Co$_{3}$LiO$_{6}$ (space group C2/m) by r2SCAN => net magnetization 0.00 μB per atom
O$_{7}$Tm$_{2}$V$_{2}$ (space group P2$_{1}$) by r2SCAN+U (remark: 4f moments left out; the magnetic order is undecided) => net magnetization 0.09 μB per atom
Mn2GaCrS4 (space group P21/m) by r2SCAN (remark: the magnetic order is undecided) => net magnetization 0.00 μB per atom
Mn$_{2}$N$_{3}$Ti (space group P-3m1) by r2SCAN => net magnetization 0.00 μB per atom
alpha-GeO$_{3}$Sr by r2SCAN+rVV10 => net magnetization 0.00 μB per atom
N$_{2}$NbTi (space group R-3m) by PBEsol => net magnetization 0.00 μB per atom
KNOF2 (space group Pnma) by r2SCANh => net magnetization 0.00 μB per atom
NiO$_{6}$V$_{2}$ (space group P2/m) by r2SCAN+U (remark: the magnetic order is undecided) => net magnetization 0.22 μB per atom
Bi2MgO4 (space group P42/mbc) by r2SCAN => net magnetization 0.00 μB per atom
C$_{3}$Ti$_{4}$ (space group Pm-3m) by r2SCAN => net magnetization 0.00 μB per atom
Cu$_{2}$SeTe$_{2}$ (space group P-1) by r2SCAN => net magnetization 0.00 μB per atom
H$_{4}$I$_{2}$O$_{4}$Pb$_{12}$S$_{15}$Sr$_{6}$ (space group C2/m) by vdW-DF3-opt2 => net magnetization 0.00 μB per atom
BaFe$_{8}$O$_{24}$Sr$_{11}$ (space group C2/m) by r2SCAN => net magnetization 0.00 μB per atom
Pt$_{5}$SiTi (space group Cmcm) by r2SCAN => net magnetization 0.00 μB per atom
AsTe$_{2}$Zr$_{2}$ (space group R-3m) by r2SCAN => net magnetization 0.00 μB per atom
YAu2 (space group I4/mmm) by r2SCAN+rVV10 => net magnetization 0.00 μB per atom
B$_{3}$NbW$_{2}$ (space group Cmcm) by r2SCAN => net magnetization 0.00 μB per atom
RbTa3Mo6Si18N36 (space group Amm2) by r2SCAN => net magnetization 0.00 μB per atom
Ag$_{7}$Al$_{7}$F$_{32}$MgRu (space group P1) by r2SCAN (remark: the magnetic order is undecided) => net magnetization 0.08 μB per atom
Al$_{3}$Hg$_{2}$NiPd$_{3}$ (space group Amm2) by r2SCAN => net magnetization 0.00 μB per atom
HfOs$_{4}$Sc$_{2}$W (space group R-3m) by r2SCAN => net magnetization 0.00 μB per atom
BiInLa$_{2}$O$_{7}$ (space group Imma) by r2SCAN => net magnetization 0.00 μB per atom
LiCu3 (space group P63/mmc) by PBEsol => net magnetization 0.00 μB per atom
SnTa3O6 (space group P63) by r2SCAN => net magnetization 0.00 μB per atom
KN$_{5}$OSi$_{3}$Sr$_{2}$ (space group P2$_{1}$/c) by r2SCAN => net magnetization 0.00 μB per atom
AsInO$_{6}$Si (space group P312) by HSE06 => net magnetization 0.00 μB per atom
Li2NH (space group Pnma) by r2SCAN => net magnetization 0.00 μB per atom
BiNaO$_{3}$ (space group Pn-3) by r2SCAN => net magnetization 0.00 μB per atom
AgP$_{2}$S$_{6}$Y (space group Cc) by r2SCAN+U+rVV10 => net magnetization 0.00 μB per atom
Au$_{4}$CuF$_{47}$P$_{8}$Sb$_{4}$ (space group P1) by HSE06+D3 => net magnetization 0.00 μB per atom
Li$_{2}$PdSn (space group F-43m) by r2SCAN+rVV10 => net magnetization 0.00 μB per atom
Ca$_{2}$O$_{4}$Ru (space group P2$_{1}$/c) by r2SCAN => net magnetization 0.29 μB per atom